{"compound": "amorphous Al2O3 with 7.2 OH/nm²", "system": "reaction O-H* + ZnEt2 → O-ZnEt* + C2H6 (ZnEt2 = diethylzinc) at a full inhibitor layer of aniline (bound by aniline + OH* → C6H6N* + H2O; 4.5 per nm²), 1.11 nm² periodic slab, gas held at 10 Pa", "method": "transition-state theory on rev-vdW-DF2//r2SCAN+rVV10", "remark": "not checked against measurements; one patch of a glass that a learned potential made; the slab has a lower form; with estimated vibrations", "Arrhenius activation energy of the reaction from the adsorbed state (250 °C) [eV]": 2.03, "log10 of the rate constant of the reaction from the adsorbed state in s⁻¹ (250 °C)": -7.8, "log10 of the reverse rate constant in s⁻¹ (250 °C)": -12.1, "log10 of the reaction probability per collision (250 °C)": -22.1}
{"compound": "bare copper(111)", "system": "reaction Ru(EtCp)2 → Ru(EtCp)* + EtCp* (Ru(EtCp)2 = bis(ethylcyclopentadienyl)ruthenium) at a full inhibitor layer of 1,3-diisopropylimidazol-2-ylidene (bound by IiPr → IiPr*; 1.3 per nm²), less one molecule per cell,, 1.48 nm² periodic slab, gas held at 10 Pa", "method": "transition-state theory on r2SCAN+rVV10", "remark": "not checked against measurements; with estimated vibrations", "Arrhenius activation energy of the reaction from the adsorbed state (250 °C) [eV]": 2.00, "log10 of the prefactor of the reaction from the adsorbed state in s⁻¹ (250 °C)": 13.9, "log10 of the rate constant of the reaction from the adsorbed state in s⁻¹ (250 °C)": -5.4, "log10 of the reverse rate constant in s⁻¹ (250 °C)": -3.3, "log10 of the reaction probability per collision (250 °C)": -13.0}
{"compound": "hydroxylated monoclinic HfO2(-111), with 2.3 terminal OH and 2.3 bridging OH per nm²", "system": "reaction O-H* + Hf(NMe2)4 → O-Hf(NMe2)3* + HNMe2 (Hf(NMe2)4 = tetrakis(dimethylamido)hafnium) at a full inhibitor layer of aniline (bound by aniline + OH* → C6H6N* + H2O; 4.6 per nm²), less one molecule per cell,, 1.31 nm² cell, gas at 10 Pa", "method": "transition-state theory on HSE06-D3(BJ)//r2SCAN+rVV10", "remark": "not checked against measurements; a higher saddle may lie on the way; from a constrained structure, not a true saddle; with estimated vibrations", "Arrhenius activation energy of the reaction from the adsorbed state (250 °C) [eV]": 3.71, "log10 of the rate constant of the reaction from the adsorbed state in s⁻¹ (250 °C)": -29.2, "log10 of the reaction probability per collision (250 °C)": -41.6}
{"compound": "bare Pt(111)", "system": "reaction [C6H7N]* + Ru(tmm)(CO)3 → [C6H7N]Ru(tmm)(CO)2* + CO (Ru(tmm)(CO)3 = tricarbonyl(trimethylenemethane)ruthenium) at a full inhibitor layer of aniline (bound by aniline → aniline*; 1.8 per nm²), 1.67 nm² cell, gas at 10 Pa", "method": "transition-state theory on optB88-vdW//r2SCAN+rVV10", "remark": "not checked against measurements; a spectator ligand has slipped on or left its metal; an unconfirmed saddle; with estimated vibrations", "Arrhenius activation energy of the reaction from the adsorbed state (250 °C) [eV]": 0.62, "log10 of the rate constant of the reaction from the adsorbed state in s⁻¹ (250 °C)": 5.7, "log10 of the forward rate per site in s⁻¹, ignoring the reverse reaction (250 °C)": -1.2}
{"compound": "bare tungsten(110)", "system": "reaction Hf(MeCp)2Me2 → C14H19Hf* + H* (by C-H scission; Hf(MeCp)2Me2 = dimethylbis(methylcyclopentadienyl)hafnium) at a full inhibitor layer of acetylacetone (enol) (bound by Hacac → C5H7O2* + ½ H2; 2.7 per nm²), 1.48 nm² periodic slab, gas held at 10 Pa", "method": "transition-state theory on rev-vdW-DF2//r2SCAN+rVV10", "remark": "not checked against measurements; with estimated vibrations", "Arrhenius activation energy of the reaction from the adsorbed state (250 °C) [eV]": 1.76, "log10 of the rate constant of the reaction from the adsorbed state in s⁻¹ (250 °C)": -5.6, "log10 of the reaction probability per collision (250 °C)": -19.4}
{"compound": "β-Si3N4(0001) with 6.0 OH and 6.0 NH per nm², carrying the product of O-H* + RuCp2 → O-Ru(C5H5)* + CpH", "system": "reaction Ru(C5H5)* + H2 → RuH(C5H5)* + H* (with that H on an atom that held the fragment), 1.50 nm² cell, gas at 10 Pa", "method": "transition-state theory on optB88-vdW//r2SCAN+rVV10", "remark": "not checked against measurements; a higher saddle may lie on the way; an unconfirmed saddle; from a constrained structure, not a true saddle; the slab has a lower form", "Arrhenius activation energy of the reaction from the adsorbed state (250 °C) [eV]": 1.01, "log10 of the rate constant of the reaction from the adsorbed state in s⁻¹ (250 °C)": 3.0, "log10 of the reverse rate constant in s⁻¹ (250 °C)": 8.7, "log10 of the forward rate per site in s⁻¹, ignoring the reverse reaction (250 °C)": -3.7}
{"compound": "NH2/H-terminated Si(100)-(2×1) (one of each per dimer, all NH2 on the same side of the dimer row)", "system": "reaction Si-H* + RuO4 → Si-(RuO4·H)*, 1.18 nm² periodic slab, gas held at 10 Pa", "method": "transition-state theory on optB88-vdW//r2SCAN+rVV10", "remark": "r2SCAN+rVV10 missed its lab check on sticking probabilities; a lower path may exist; a lower, reacted state exists; an electron probably moves on adsorption", "Arrhenius activation energy of the reaction from the adsorbed state (250 °C) [eV]": 0.08, "log10 of the rate constant of the reaction from the adsorbed state in s⁻¹ (250 °C)": 11.3}
{"compound": "distorted cubic TaN(100), bare", "system": "reaction Mo(cht)(CO)3 → C10H7MoO3* + H* (by C-H scission, on the surface's metal atoms; Mo(cht)(CO)3 = tricarbonyl(cycloheptatriene)molybdenum), 1.54 nm² periodic slab, gas held at 10 Pa", "method": "transition-state theory on optB88-vdW//r2SCAN+rVV10", "remark": "r2SCAN+rVV10 missed its lab check on sticking probabilities; a structure isn't fully relaxed; its electronic state is in doubt; the adsorbed molecule has a nearly broken bond; the ideal slab's distortion is peculiar to this cell", "Arrhenius activation energy of the reaction from the adsorbed state (250 °C) [eV]": 0.86, "log10 of the rate constant of the reaction from the adsorbed state in s⁻¹ (250 °C)": 5.1}